DFT results

## amorphous SiO2 with a surface OH concentration of 4.1 per nm², reaction O-H* + Si(nPr)Cl3 → O-Si(nPr)Cl2* + HCl (first ligand exchange), 1.45 nm² surface cell
transition-state theory on rev-vdW-DF2//r2SCAN+rVV10 results
remark: r2SCAN+rVV10 missed its lab check on barriers; a higher saddle may lie on the way; one patch of a glass that a learned potential made
log10 k (s⁻¹) for barrier crossing from the adsorbed state, 300 °C: 0.6
log10 k (s⁻¹) for barrier crossing from the adsorbed state, 400 °C: 2.2

## Si(110) surface with its remaining dangling bonds terminated by H, reaction F* + H* → HF(g) (recombinative desorption) at two bonded surface atoms (Si-F and Si-H), 1.25 nm² surface cell
transition-state theory on rev-vdW-DF2//r2SCAN+rVV10 results
remark: r2SCAN+rVV10 missed its lab check on barriers; the products lie above the transition state
log10 k (k in s⁻¹) at 400 °C: -8.0
log10 k (k in s⁻¹) at 600 °C: -3.1
log10 k (k in s⁻¹) at 800 °C: 0.0
log10 k (k in s⁻¹) at 1000 °C: 2.1

## otherwise bare Ge(001)-(2×1), reaction BH2* → BH* + H* (decomposition of an adsorbed fragment; the group's H moves to a surface Ge atom that is three or more bonds from its site, and its B atom bonds to a surface Ge atom that is two bonds from its site) at the two atoms of one dimer (Ge-BH2 and Ge-H), 2.56 nm² surface cell
transition-state theory on HSE06-D3(BJ)//r2SCAN+rVV10 results
remark: r2SCAN+rVV10 missed its lab check on barriers; a state with two lone dangling bonds may have a lower, spin-polarized form; the surface rearranged as it relaxed
log10 k (k in s⁻¹) at 300 °C: -4.7
log10 k (k in s⁻¹) at 400 °C: -2.0
log10 k (k in s⁻¹) at 500 °C: 0.0

## amorphous HfO2 with 6.7 OH per nm², etch step *Hf + *OH + HF(g) + H2O(g) → *Hf-F + H2O(g) + H2O(g) (HF turning OH into H2O, with H2O as the proton's relay), 1.19 nm² cell
transition-state theory on RPBE//r2SCAN+rVV10 results
remark: not checked against measurements; one patch of a glass that a learned potential made; the barrier may be largely the molecule's release from another site; the products lie above the transition state
log10 k (k in s⁻¹) at 25 °C, starting from the adsorbed state: 6.7
log10 k (k in s⁻¹) at 250 °C, starting from the adsorbed state: 9.2
log10 k (k in s⁻¹) at 600 °C, starting from the adsorbed state: 10.5

## dimerized Si0.5Ge0.5(100) with OH at the Si end and H at the Ge end of each dimer, on alternating sides of the row, etch step (*Ge)(*GeH)(*Si)Si(OH) + HF(g) + HF(g) → (*Ge)(*GeH)SiF(OH) + *SiH + HF(g) (HF breaking the Si-Si back bond, with a second HF as the proton's relay), initial d(Si–O) = 1.66 Å, d(Si–Si) = 2.36 Å, d(Si–Ge) = 2.40 and 2.47 Å at the reacting Si, 2.36 Å bond cleaved, 1.22 nm² supercell
transition-state theory on HSE06-D3(BJ)//r2SCAN+rVV10 results
remark: r2SCAN+rVV10 missed its lab check on barriers; one random arrangement of the alloy
log₁₀ of the surface reaction rate constant k (s⁻¹) from the adsorbed state at 25 °C: -13.6
log₁₀ of the surface reaction rate constant k (s⁻¹) from the adsorbed state at 250 °C: -2.3
log₁₀ of the surface reaction rate constant k (s⁻¹) from the adsorbed state at 600 °C: 3.8

## β-Si3N4(0001) with 6.0 Si-H and 6.0 NH per nm², etch step (*N)2(*NH)SiH + HF(g) + H2O(g) → (*N)2(*NH)SiF + H2(g) + H2O(g) (HF replacing H, with H2O as the proton's relay), 1.50 nm² surface cell
transition-state theory on HSE06-D3(BJ)//r2SCAN+rVV10 results
remark: r2SCAN+rVV10 missed its lab check on barriers
log10 k (k in s⁻¹) at 25 °C, starting from the adsorbed state: -16.3
log10 k (k in s⁻¹) at 250 °C, starting from the adsorbed state: -4.4
log10 k (k in s⁻¹) at 600 °C, starting from the adsorbed state: 1.9

## clean GaAs(110), reaction Al(CH3)3(g) → Al(CH3)2* + CH3* (dissociative adsorption; Al(CH3)2 goes to the As atom and CH3 to the Ga atom) at two bonded surface atoms (bare Ga and bare As), 1.35 nm² cell
transition-state theory on HSE06-D3(BJ)//r2SCAN+rVV10 results
remark: r2SCAN+rVV10 missed its lab check on barriers
log10 k (s⁻¹) for barrier crossing from the adsorbed state, 400 °C: 10.8
log10 k (s⁻¹) for barrier crossing from the adsorbed state, 550 °C: 11.2
log10 k (s⁻¹) for barrier crossing from the adsorbed state, 700 °C: 11.4